DFT results

Within BEEF-vdW on rev-vdW-DF2 geometries, an ordered monolayer of the phosphonic acid C2H7O3P (R-PO(OH)2 → RPO3H* + H*, R = ethyl, H* on a surface anion) on bare wurtzite ZnO(10-10) (2.39 molecules per nm², 2 per cell) (remark: this kind of calculation missed its lab check; such changes were mostly too negative; protons moved, so the layer isn't quite the equation's product) is found to have a coating-induced vacuum level shift without band bending of -0.06 eV.
An ordered monolayer of the carboxylic acid C12H24O3 (R-COOH → RCOO* + H*, R = 11-hydroxyundecyl, H* on a surface anion) on unpassivated (110) face of rutile-structured SnO$_{2}$ (coverage 4.66 molecules nm⁻², 2 per surface cell) was studied in optB88-vdW on rev-vdW-DF2 geometries (remark: this kind of calculation missed its lab check; sensitive to the slab's thickness; such changes were mostly too negative; not every molecule is bonded to the surface; protons moved, so the layer isn't quite the equation's product), where its coating-induced vacuum level shift without band bending equals -1.89 eV.
Within rev-vdW-DF2, an ordered monolayer of the phosphonic acid C6H7O3P (R-PO(OH)2 → RPO3H* + H*, R = phenyl, H* on a surface anion) on bare (10-10) surface of AlN (coverage 2.59 molecules nm⁻², 2 per surface cell) (remark: this kind of calculation missed its lab check; such changes were mostly too negative; protons moved, so the layer isn't quite the equation's product) is found to have a coating-induced vacuum level shift without band bending of 0.57 eV.
An ordered monolayer of the alkyne C8H6 (R-C≡CH → RCC* + ½ H2, R = phenyl) on (111) face of bare gold (coverage 3.92 molecules nm⁻², 2 per surface cell) was studied in optB88-vdW on rev-vdW-DF2 geometries (remark: this kind of calculation missed its lab check; such changes were mostly too negative; noisy by about 0.05 eV; without the herringbone reconstruction), where its work function change upon coating equals -1.75 eV.
An ordered monolayer of the thiol C11H25NS (R-SH → RS* + ½ H2, R = 11-aminoundecyl) on (110) face of bare tantalum (coverage 4.35 molecules nm⁻², 1 per surface cell) was studied in BEEF-vdW on rev-vdW-DF2 geometries (remark: this kind of calculation missed its lab check; such changes were mostly too negative; its size may be too small, as electrons may leak into the layer), where its work function change upon coating equals -3.10 eV.
Within BEEF-vdW on rev-vdW-DF2 geometries, an ordered monolayer of the phosphonic acid C11H26NO3P (R-PO(OH)2 → RPO3H* + ½ H2, R = 11-aminoundecyl) on bare Co(0001) (3.17 molecules per nm², 1 per cell) (remark: this kind of calculation missed its lab check; such changes were mostly too negative) is found to have a work function change upon coating of -1.45 eV.
An ordered monolayer of the sulfonic acid C8H18O3S (R-SO3H → RSO3* + ½ H2, R = octyl) on (111) face of bare aluminum (coverage 3.63 molecules nm⁻², 1 per surface cell) was studied in rev-vdW-DF2 (remark: this kind of calculation missed its lab check; such changes were mostly too negative; a thicker slab binds a little more weakly), where its work function change upon coating equals -0.84 eV.
An ordered monolayer of the alcohol C4H10O (R-OH → RO* + H*, R = butyl, H* on a surface anion) on bare (100) surface of MgO (coverage 4.55 molecules nm⁻², 2 per surface cell) was studied in r2SCAN+rVV10 on rev-vdW-DF2 geometries (remark: this kind of calculation missed its lab check; such changes were mostly too negative; protons moved, so the layer isn't quite the equation's product), where its coating-induced vacuum level shift without band bending equals 0.10 eV.
An ordered monolayer of the thiol C18H38S (R-SH → RS* + H*, R = octadecyl, H* on a surface anion) on bare β-Ga2O3(010) (1.46 molecules per nm², 1 per cell) was studied in r2SCAN+rVV10 on rev-vdW-DF2 geometries (remark: this kind of calculation missed its lab check; such changes were mostly too negative; includes a rearrangement of the surface), where its coating-induced vacuum level shift without band bending equals -0.03 eV.
An ordered monolayer of the thiol C6H6S (R-SH → RS* + H*, R = phenyl, H* on a surface anion) on hexagonal La$_{2}$O$_{3}$, clean (0001) surface (coverage 3.74 molecules nm⁻², 2 per surface cell) was studied in r2SCAN+rVV10 on rev-vdW-DF2 geometries (remark: this kind of calculation missed its lab check; such changes were mostly too negative; includes a rearrangement of the surface), where its coating-induced vacuum level shift without band bending equals 0.20 eV.
An ordered monolayer of the phosphonic acid C11H25O3P (R-PO(OH)2 → RPO3H* + ½ H2, R = undecyl) on (111) face of bare rhodium (coverage 4.6 molecules nm⁻², 2 per surface cell) was studied in rev-vdW-DF2 (remark: this kind of calculation missed its lab check; such changes were mostly too negative), where its work function change upon coating equals -1.55 eV.
Within optB88-vdW on rev-vdW-DF2 geometries, an ordered monolayer of the sulfonic acid C12H26O3S (R-SO3H → RSO3* + H*, R = dodecyl, H* on a surface anion) on unpassivated (110) face of rutile-structured TiO$_{2}$ (coverage 3.49 molecules nm⁻², 2 per surface cell) (remark: this kind of calculation missed its lab check; sensitive to the slab's thickness; such changes were mostly too negative) is found to have a coating-induced vacuum level shift without band bending of -0.90 eV.
Within BEEF-vdW on rev-vdW-DF2 geometries, an ordered monolayer of the sulfonic acid C4H10O3S (R-SO3H → RSO3* + ½ H2, R = butyl) on (111) face of bare iridium (coverage 4.49 molecules nm⁻², 2 per surface cell) (remark: this kind of calculation missed its lab check; such changes were mostly too negative) is found to have a work function change upon coating of -1.50 eV.
Within rev-vdW-DF2, an ordered monolayer of the alkyne C14H26 (R-C≡CH → RCC* + ½ H2, R = dodecyl) on bare (110) surface of RuAl (coverage 5.32 molecules nm⁻², 2 per surface cell) (remark: this kind of calculation missed its lab check; r2SCAN+rVV10's magnetism here may be an artefact; such changes were mostly too negative) is found to have a work function change upon coating of -1.26 eV.
Within r2SCAN+rVV10 on rev-vdW-DF2 geometries, an ordered monolayer of the phosphonic acid C2H7O3P (R-PO(OH)2 → RPO3H* + ½ H2, R = ethyl) on bare Pt(111) (4.28 molecules per nm², 2 per cell) (remark: this kind of calculation missed its lab check; such changes were mostly too negative) is found to have a work function change upon coating of -2.05 eV.
An ordered monolayer of the carboxylic acid C12H22O2 (R-COOH → RCOO* + ½ H2, R = undec-10-enyl) on bare TiN(100) (3.2 molecules per nm², 2 per cell) was studied in r2SCAN+rVV10 on rev-vdW-DF2 geometries (remark: this kind of calculation missed its lab check; such changes were mostly too negative), where its work function change upon coating equals 0.39 eV.
An ordered monolayer of the phosphonic acid C11H23O3P (R-PO(OH)2 → RPO3H* + H*, R = undec-10-enyl, H* on a surface anion) on bare monoclinic HfO2(001) (3.79 molecules per nm², 1 per cell) was studied in rev-vdW-DF2 (remark: this kind of calculation missed its lab check; such changes were mostly too negative; the surface may rebuild to a lower form; includes a rearrangement of the surface), where its coating-induced vacuum level shift without band bending equals -1.28 eV.
Within BEEF-vdW on rev-vdW-DF2 geometries, an ordered monolayer of the thiol C12H23F3S (R-SH → RS* + ½ H2, R = 12,12,12-trifluorododecyl) on (111) face of bare nickel (coverage 3.85 molecules nm⁻², 1 per surface cell) (remark: this kind of calculation missed its lab check; such changes were mostly too negative) is found to have a work function change upon coating of 0.17 eV.
An ordered monolayer of the aminosilane C22H49NSi (O-H* + R-SiMe2(NMe2) → O-SiMe2R* + HNMe2, R = octadecyl) on α-quartz SiO2(10-10) with 7.6 vicinal silanols per nm² (coverage 2.55 molecules nm⁻², 2 per surface cell) was studied in optB88-vdW on rev-vdW-DF2 geometries (remark: this kind of calculation missed its lab check; such changes were mostly too negative), where its coating-induced vacuum level shift without band bending equals -1.18 eV.
Within BEEF-vdW on rev-vdW-DF2 geometries, an ordered monolayer of the phosphonic acid C18H39O3P (R-PO(OH)2 → RPO3H* + ½ H2, R = octadecyl) on (110) face of bare niobium (coverage 4.34 molecules nm⁻², 1 per surface cell) (remark: this kind of calculation missed its lab check; such changes were mostly too negative) is found to have a work function change upon coating of -2.21 eV.
An ordered monolayer of the phosphonic acid C8H19O3P (R-PO(OH)2 → RPO3H* + ½ H2, R = octyl) on bare θ-TaN(0001), ending in Ta (3.84 molecules per nm², 2 per cell) was studied in r2SCAN+rVV10 on rev-vdW-DF2 geometries (remark: this kind of calculation missed its lab check; such changes were mostly too negative; a head's P has sunk onto the metal, so it's no plain phosphonate; a packing that reacted further is lower, so the layer may not last; a proton has passed between the heads, so the equation gives their average form), where its work function change upon coating equals -2.28 eV.
Within r2SCAN+rVV10 on rev-vdW-DF2 geometries, an ordered monolayer of the phosphonic acid C6H2F5O3P (R-PO(OH)2 → RPO3H* + ½ H2, R = pentafluorophenyl) on (111) face of bare silver (coverage 3.47 molecules nm⁻², 2 per surface cell) (remark: this kind of calculation missed its lab check; such changes were mostly too negative) is found to have a work function change upon coating of 1.09 eV.
Within r2SCAN+rVV10 on rev-vdW-DF2 geometries, an ordered monolayer of the carboxylic acid C7HF5O2 (R-COOH → RCOO* + ½ H2, R = pentafluorophenyl) on bare (110) surface of NiAl (coverage 2.89 molecules nm⁻², 1 per surface cell) (remark: this kind of calculation missed its lab check; such changes were mostly too negative) is found to have a work function change upon coating of -0.50 eV.
Within optB88-vdW on rev-vdW-DF2 geometries, an ordered monolayer of the silanetriol C4H12O3Si (O-H* + R-Si(OH)3 → O-Si(OH)2R* + H2O, R = butyl) on OH-terminated 4H-SiC(0001), one OH per outermost Si atom (coverage 4.88 molecules nm⁻², 2 per surface cell) (remark: this kind of calculation missed its lab check; on the hexagonally stacked one of this polytype's two terraces; such changes were mostly too negative; the silanes aren't cross-linked; the uncoated slab has two close forms, which differ in work function) is found to have a coating-induced vacuum level shift without band bending of -0.29 eV.
An ordered monolayer of the phosphonic acid C12H27O3P (R-PO(OH)2 → RPO3H* + ½ H2, R = dodecyl) on (0001) face of bare titanium (coverage 4.49 molecules nm⁻², 1 per surface cell) was studied in optB88-vdW on rev-vdW-DF2 geometries (remark: this kind of calculation missed its lab check; r2SCAN+rVV10's magnetism here may be an artefact; such changes were mostly too negative; noisy by about 0.05 eV; without spin, though the layer may be magnetic), where its work function change upon coating equals -2.13 eV.
An ordered monolayer of the phosphonic acid C6H6F9O3P (R-PO(OH)2 → RPO3H* + H*, R = 1H,1H,2H,2H-perfluorohexyl, H* on a surface anion) on bare GaN(10-10) (3.04 molecules per nm², 1 per cell) was studied in BEEF-vdW on rev-vdW-DF2 geometries (remark: this kind of calculation missed its lab check; such changes were mostly too negative; protons moved, so the layer isn't quite the equation's product), where its coating-induced vacuum level shift without band bending equals 2.50 eV.
Within optB88-vdW on rev-vdW-DF2 geometries, an ordered monolayer of the phosphonic acid C4H11O3P (R-PO(OH)2 → RPO3H* + ½ H2, R = butyl) on bare CoSi2(111), ending in a Si-Co-Si trilayer (4.1 molecules per nm², 2 per cell) (remark: this kind of calculation missed its lab check; such changes were mostly too negative; noisy by about 0.05 eV; a packing that reacted further is lower, so the layer may not last) is found to have a work function change upon coating of -1.84 eV.
Within optB88-vdW on rev-vdW-DF2 geometries, an ordered monolayer of the alcohol C8H18O (R-OH → RO* + H*, R = octyl, H* on a surface anion) on bare (110) surface of RuO$_{2}$ (coverage 2.55 molecules nm⁻², 1 per surface cell) (remark: this kind of calculation missed its lab check; r2SCAN+rVV10's magnetism here may be an artefact; such changes were mostly too negative; noisy by about 0.05 eV; without spin, though the layer may be magnetic) is found to have a work function change upon coating of -0.91 eV.
Within r2SCAN+rVV10 on rev-vdW-DF2 geometries, an ordered monolayer of the thiol C12H26S (R-SH → RS* + ½ H2, R = dodecyl) on (0001) face of bare rhenium (coverage 5.08 molecules nm⁻², 1 per surface cell) (remark: this kind of calculation missed its lab check; such changes were mostly too negative) is found to have a work function change upon coating of -1.85 eV.